FeC3O3S (P-1) | r2SCAN | ΔH_f -0.67 eV/atom
LiVSi2O6 (C2/c) | r²SCAN+U | ρ_calc 3.36 g/cm^3 | decomposition energy (negative if stable) -14 meV/atom